{"compound": "S-on-O substitution near the interface between an amorphous HfO2 overlayer and a MoS2 monolayer", "system": "1.2 Å into the amorphous HfO2 from interface 1, at a site bonded to 3 Hf, Fermi level at the VBM of monolayer MoS2, against orthorhombic S8 and O2 molecules", "method": "HSE06+D3(BJ)", "remark": "one site in one model; not checked against measurements", "E_f (q = 0) [eV]": 2.42}
{"compound": "bare monoclinic HfO2(-111)", "system": "one impact of a neutral 25 eV Xe atom, incident along the normal, aimed at a point 0.1 Å from the highest Hf atom, on a line that passes 1.69 Å from O at the top and 0.10 Å from Hf 0.9 Å below the top, slab at 0 K, at the moment of the greatest force on the projectile", "method": "r2SCAN+rVV10 on r2SCAN geometries", "remark": "not checked against measurements; one trajectory, not a mean", "PE vs. resting slab + distant projectile [eV]": 16.03}
{"compound": "Ga2O3(010) (β phase) with a hydroxylated surface of 5.8 terminal and 5.8 bridging OH per square nanometre", "system": "etch step *Ga + *OH + HI(g) → *Ga-I + H2O(g) (HI turning OH into H2O), 1.37 nm² cell", "method": "RPBE//r2SCAN+rVV10", "remark": "not checked against measurements; a barrierless path may exist; a higher saddle may lie on the way; the saddle covers only a later part of the step", "activation barrier with respect to the path's initial configuration [eV]": 0.08, "TS energy relative to isolated reactants [eV]": -0.39}
{"compound": "reaction Ni(iPr-dad)2(g) + AlH3(N(CH3)3)(g) → NiAl(s) + 2 iPr-dad(g) + N(CH3)3(g) + 3/2 H2(g)", "system": "iPr-dad: 1,4-diisopropyl-1,4-diazabutadiene", "method": "r2SCAN+rVV10//rev-vdW-DF2", "remark": "this method missed its lab check, putting depositions too far uphill", "electronic energy of reaction [eV]": -0.38, "ΔG at 200 °C with each gas at 1 bar [eV]": -2.43, "ΔG at 300 °C with each gas at 1 bar [eV]": -2.82, "ΔG at 400 °C with each gas at 1 bar [eV]": -3.22}
{"compound": "substitutional Ga on the Mo site in freestanding 2H-MoSe2 monolayer", "method": "r2SCAN+rVV10", "remark": "a lower bound, as the guest's own compounds aren't counted; not checked against measurements", "E^f[D^0] at the Mo-rich limit, with solid Ga as the Ga reservoir [eV]": 3.90, "E^f[D^0] at the Se-rich limit, with solid Ga as the Ga reservoir [eV]": 1.86}
{"compound": "OH-terminated amorphous InGaZnO4 (6.9 OH nm⁻²)", "system": "band of the rock of CH3 bonded to C (mixed with the C-C stretch of CH3 bonded to C; the highest in wavenumber of 3 such; one mode per cell) at the reacting site before the step O-SiH2(NHtBu)* + H2O → O-SiH2(OH)* + tBuNH2 (earlier: SiH2(NHtBu)2 binds at O-H and loses NHtBu as tBuNH2), 1.2 nm² cell", "method": "r2SCAN+rVV10", "remark": "one small patch, and a learned potential made the glass", "relative weight of the specified vibration in the band [%]": 51}
{"compound": "FeF3(01-12) at its fivefold site", "system": "reaction Fe* + 3 F* + CH4(g) → Fe vacancy + FeF2(CH3)(g) + HF(g) at a top Fe atom (originally bonded to 5 F), 1.33 nm² cell", "method": "ωB97M-V//r2SCAN+rVV10", "remark": "r2SCAN+rVV10 missed its lab check on which materials etch", "energy change of the overall reaction per etched atom [eV]": 6.02}
{"compound": "H-decorated O vacancy near the interface of amorphous Al2O3 on amorphous SiO2", "system": "2.6 Å into the amorphous Al2O3 from interface 1", "method": "HISS", "remark": "one site in one model; not checked against measurements", "binding energy with respect to atomic H (positive = exothermic binding), q = +1 → +1 [eV]": 3.74}
{"compound": "a-GaZnO (Ga:Zn = 1:5)", "system": "O atom (bonded to 4 Zn; 3.03 Å from the defect) at an O vacancy holding one H (charge -1; as H on metal; the missing O was bonded to 4 Zn; nearest metals Zn at 1.9 Å, Zn at 2.0 Å, Zn at 2.1 Å, Zn at 2.2 Å and Zn at 3.4 Å)", "method": "r2SCAN", "remark": "not checked against measurements; a learned potential made the glass; it may ionize in a larger cell; metals trap two of the electrons, and in HSE06 such forms are almost never as stable as charge +1; without the cell's charged background, about 0.2 eV higher per unit of positive charge; with the core hole its sign may differ", "ΔE_B(O 1s, initial state) with respect to the pristine-film O average [eV]": -0.13, "O 1s BE shift (initial state only, same atom, defective minus pristine) [eV]": -0.09}
{"compound": "α-cristobalite SiO2(101) with 4.9 NH2 per nm²", "system": "etch step (*O)3SiF + HF(g) → (*O)2SiF2 + *OH (HF breaking the Si-O back bond, with a neighbouring group of the surface as the proton's relay), 1.63 nm² cell", "method": "HSE06-D3(BJ)//r2SCAN+rVV10", "remark": "the surface is metastable, as it has a lower form", "computed band gap of the thin slab before the reaction step, including surface states [eV]": 5.93, "slab valence band maximum (VBM) including surface states, relative to vacuum, before reaction [eV]": -6.62, "energy of the lowest unoccupied state of the initial slab, referenced to vacuum [eV]": -0.69, "computed E_gap (thin slab, incl. surface states, products adsorbed) [eV]": 5.89}
{"compound": "zinc-blende SiGe", "system": "point defect Ag_Si, an ordered alloy, charge -1, spin 1, about C3v symmetry, nucleus: Ge with 4 Si at 2.39 to 2.40 Å, 6.12 Å from the atom with the most spin, mean of 3 alike", "method": "r2SCAN on HSE06 geometries", "remark": "the ground state is unsure; the isotropic part lacks core polarization", "isotropic component of the germanium-73 hyperfine tensor [MHz]": -3.62, "anisotropic ⁷³Ge hyperfine coupling constant b (A∥ = a + 2b) [MHz]": -0.68}
{"compound": "h-BN", "system": "Va_N–C_N center, at the measured lattice, charge +1, spin 1/2, about Cs symmetry, nucleus: N with 3 B at 1.41 to 1.49 Å, 2.5 Å from the atom with the most spin", "method": "DD-PBE0 on HSE06 geometries", "isotropic hyperfine parameter A_iso of ¹⁴N [MHz]": 2.01, "¹⁴N anisotropic hyperfine constant b (A∥ = a + 2b) [MHz]": 3.08, "e²Qq/h (¹⁴N) [MHz]": -0.68, "spin density integrated over the atom's Voronoi cell [electrons]": 0.057}
{"compound": "reaction TiCp2* → Ti(cyclo[CCHCHCHCH])(Cp)* + H* on Si-terminated C49-TiSi2(021) (axes a < c < b)", "method": "harmonic transition-state theory on r2SCAN+rVV10//rev-vdW-DF2", "remark": "the same calculation in rev-vdW-DF2 missed its lab check on barriers; the surface itself rearranges", "200 °C forward rate constant, log10(k/s⁻¹)": 11.6, "300 °C forward rate constant, log10(k/s⁻¹)": 11.8, "400 °C forward rate constant, log10(k/s⁻¹)": 12.0, "base-10 logarithm of the per-site reverse rate constant in s⁻¹ at 300 °C and unit coverages": 0.8}
{"compound": "rock-salt MgO", "system": "B_Mg–Al_Mg center, charge +1, spin 1/2, about Cs symmetry, nucleus: Mg with 6 O at 2.04 to 2.12 Å and 1 B at 2.53 Å, 2.53 Å from the atom with the most spin", "method": "HSE06", "C_Q(²⁵Mg) [MHz]": -1.53, "EFG asymmetry parameter η": 0.35, "spin density integrated over the atom's Voronoi cell [electrons]": 0.006, "l = 0 projected spin population in the atom's PAW sphere [electrons]": 0.002}
{"compound": "ligand redistribution SiBr4(g) + SiH(CH3)3(g) → SiHBr3(g) + SiBr(CH3)3(g)", "method": "ωB97M-V//ωB97X-D3(BJ)", "remark": "not checked against measurements", "reaction enthalpy ΔH_r (298 K) [kJ/mol]": -32.0, "ΔG of reaction at 100 °C and 1 bar [kJ/mol]": -38.0, "ΔG of reaction at 200 °C and 1 bar [kJ/mol]": -39.9, "ΔG of reaction at 300 °C and 1 bar [kJ/mol]": -42.0, "ΔG of reaction at 400 °C and 1 bar [kJ/mol]": -44.0}
{"compound": "gaseous MeN=CH2", "system": "name: N-methylmethanimine", "method": "G0W0@ωB97X-D3(BJ)//ωB97X-D3(BJ)", "ionization energy of occupied level 7, counted from the highest, degenerate levels grouped [eV]": 19.7}
{"compound": "reaction Hf(CH3)2Cp2* → Hf(CH2)(CH3)Cp2* + H* on Hf/N-terminated HfN(100)", "method": "r2SCAN+rVV10//rev-vdW-DF2", "remark": "this method puts whole depositions too far uphill; an adsorbed state has a lower form, perhaps behind a barrier", "ΔE_rxn (species adsorbed separately) [eV]": -0.71}
{"compound": "amorphous oxide with a metal composition of In:Ga:Zn = 3:1:2", "system": "Ga atom (bonded to 4 O; 3.66 Å from the defect) at an O vacancy holding one H (charge +1; as H on metal; the missing O was bonded to 1 In and 2 Zn; nearest metals Zn at 1.9 Å, Zn at 2.0 Å, In at 2.1 Å, In at 3.3 Å and Ga at 3.4 Å)", "method": "LAK on r2SCAN geometries", "remark": "such values missed their lab check; a learned potential made the glass", "⁷¹Ga C_Q [MHz]": -10.2}
{"compound": "Al3InAs4", "space_group": "P-43m", "system": "point defect Zr_Al, an ordered alloy", "method": "HSE06", "nearest-neighbour Zr–As distance, charge state +1 [Å]": 2.59, "off-center displacement of Zr (charge state +1) [Å]": 0.02, "nearest-neighbour Zr–As distance, charge state 0 [Å]": 2.62, "off-center displacement of Zr (charge state 0) [Å]": 0.02}
{"compound": "amorphous oxide with a metal composition of In:Ga:Zn = 3:2:1", "system": "O atom (bonded to 1 In, 1 Ga and 2 Zn at 1.91 to 2.22 Å), defect-free, quenched sample 4", "method": "LAK on r2SCAN geometries", "remark": "such values missed their lab check; a learned potential made the glass", "¹⁷O QCC (C_Q) [MHz]": 3.51}
{"compound": "a Ga vacancy near the interface of HfO2 on GaN(0001)", "system": "0.9 Å into the GaN from interface 1, the Ga face, (0001), of GaN against HfO2, at a site bonded to 3 N + 1 O", "method": "HISS", "remark": "one site in one model; a metastable level in HSE06; includes a wider rearrangement of the stack; the same calculation in HSE06 missed its lab check", "E(0/-1) − E_V, with E_V of GaN [eV]": 1.71}
{"compound": "amorphous oxide with a metal composition of In:Ga:Zn = 1:1:2", "system": "H atom (neighbours Ga at 1.55 Å (which has 3 O), In at 2.09 Å (3 O); nearest O at 2.81 and 2.84 Å) at an O vacancy holding one H (charge -1; as H on metal; the missing O was bonded to 1 In, 1 Ga and 1 Zn; nearest metals Ga at 1.7 Å, In at 2.2 Å, Zn at 2.4 Å, Zn at 3.1 Å and Zn at 3.2 Å)", "method": "r2SCAN", "remark": "such values missed their lab check, which had only other elements; a learned potential made the glass; it may ionize in a larger cell; metals trap two of the electrons, and in HSE06 such forms are almost never as stable as charge +1", "²H quadrupole coupling C_Q (eQV_zz/h) [MHz]": 0.095, "EFG asymmetry parameter η": 0.04}
{"compound": "ZnS", "space_group": "F-43m", "system": "Cl on S's site at the perfect screw dislocation, Burgers vector 1/2⟨110⟩, line along ⟨110⟩, core structure: shuffle set, in the middle of a six-membered ring, one defect per 15.2 Å of line", "method": "r2SCAN", "nearest-neighbour distance of Cl in the bulk, charge state +1 [Å]": 2.56, "Löwdin partial charge of Cl in the bulk for the +1 charge state [e]": -0.64}
{"compound": "diamond cubic Si", "space_group": "Fd-3m", "system": "F_i–Pt_Si center, net spin 1 μB at charge 0 and 0 μB at charge -1, in a metastable form at charge 0", "method": "HSE06", "remark": "such energies were too low in their lab check", "vertical luminescence energy for conduction-band electron capture, initial defect charge 0 [eV]": 0.49, "vertical photoionisation energy for electron release from charge state -1 [eV]": 0.76, "vertical emission energy for radiative hole capture at charge state -1 [eV]": 0.38, "vertical hole photoionization energy of the defect in charge state 0 [eV]": 0.65}
{"compound": "rutile GeO2", "space_group": "P42/mnm", "system": "Sb on Ge's site next to a vacancy of Ge, charge -2, spin 1/2, about C1 symmetry, nucleus: O with 3 Ge at 1.88 to 1.93 Å, 2.47 Å from the atom with the most spin", "method": "DD-PBE0 on HSE06 geometries", "isotropic part of the ¹⁷O hyperfine tensor [MHz]": -16.7, "¹⁷O anisotropic hfi parameter (A∥ − a)/2 [MHz]": -13.5, "e²qQ/h for ¹⁷O [MHz]": 7.02, "spin density integrated over the atom's Voronoi cell [electrons]": 0.071}
{"compound": "reaction Ru(CH2CHCH2)2(cod)* + O* → Ru(CH2CHCH2)2* + cyclo[CH(O)CH2CH2CHCHCH2CH2CH]* on Ru(0001) precovered with 7.5 O per nm²", "system": "1.59 nm² cell, cod: 1,5-cyclooctadiene", "method": "RPBE//rev-vdW-DF2", "remark": "only an estimate, as no saddle converged", "activation barrier with respect to the separately adsorbed reactants [eV]": 4.11}
{"compound": "amorphous In-Zn oxide (In:Zn = 5:1)", "system": "O atom (neighbours In at 2.03 Å (which has 6 O), In at 2.04 Å (5 O), In at 2.10 Å (5 O)), defect-free, quenched sample 3, 1 eV broadening, energy scale calibrated to ZnO's measured peak", "method": "r2SCAN with half a core hole", "remark": "such values missed their lab check; a learned potential made the glass", "O K-edge absorption onset at a cross section of 0.25 Mb [eV]": 531.48, "absorption-weighted mean photon energy ⟨E⟩ at the O K edge from 528 to 548 eV [eV]": 538.70, "O K-edge XANES peak energy (peak 1 of 3) [eV]": 536.0, "E_peak (O K-edge XAS, 2nd of 3 peaks) [eV]": 537.8, "hν at O K-edge XAS peak 3 of 3 [eV]": 546.2}
{"compound": "Ni3Si", "space_group": "Pm-3m", "system": "point defect Os_Ni", "method": "optB86b-vdW on r2SCAN geometries", "remark": "not checked against measurements", "defect formation energy of dissolved Os, chemical potentials fixed by bulk Os and bulk Ni [eV]": 1.32}
{"compound": "β-Si3N4(0001) with surface densities of 6.0 nm⁻² for NH2 and 6.0 nm⁻² for NH", "system": "band of the antisymmetric Si-N stretch of NH2 bonded to two Si (mixed with the bend of NH bonded to two Si; 2 modes per cell) at the reacting site after the step N-MoF5* + N2H4 → N-MoF4(NHNH2)* + HF (earlier: MoF6 binds at N-H and loses F as HF; one surface proton had also moved), 1.5 nm² cell", "method": "r2SCAN+rVV10", "remark": "such values missed their lab check in r2SCAN+rVV10; the product may have lower forms; less sure, as it couples to atoms that were held", "ν̃_harm of the band's lowest-wavenumber component [1/cm]": 724, "harmonic wavenumber of the highest mode in the band [1/cm]": 737}
{"compound": "α-Al2O3", "space_group": "R-3c", "system": "Hf_Al–F_O center, charge -1, spin 1/2, about C1 symmetry, nucleus: Al with 5 O at 1.89 to 2.05 Å, 3.05 Å from the atom with the most spin", "method": "DD-PBE0 on HSE06 geometries", "remark": "the isotropic part lacks core polarization", "isotropic hyperfine parameter a for ²⁷Al [MHz]": -103, "²⁷Al dipolar hyperfine coupling b (A_∥ = a_iso + 2b) [MHz]": -3.10}
{"compound": "gaseous Co(tBu-dad)", "system": "name: (1,4-di-tert-butyl-1,4-diazabutadiene)cobalt", "method": "G0W0@ωB97X-D3(BJ)//ωB97X-D3(BJ)", "remark": "not checked against measurements; a ground state's spin is unsure", "ionization energy of occupied level 1, counted from the highest, degenerate levels grouped [eV]": 5.7, "ionization energy of occupied level 2, counted from the highest, degenerate levels grouped [eV]": 6.0, "ionization energy of occupied level 3, counted from the highest, degenerate levels grouped [eV]": 6.4, "ionization energy of occupied level 4, counted from the highest, degenerate levels grouped [eV]": 7.0, "ionization energy of occupied level 5, counted from the highest, degenerate levels grouped [eV]": 7.5, "ionization energy of occupied level 6, counted from the highest, degenerate levels grouped [eV]": 7.8}
{"compound": "adsorbed CH3CH(CH3)OH on Mo(110) (cyclopentadienyl precoverage 2.3 nm⁻²)", "system": "1.75 nm² cell", "method": "rev-vdW-DF2", "remark": "this method missed its lab check on clean surfaces", "adsorption energy E_ads (negative = bound) [eV]": -0.81}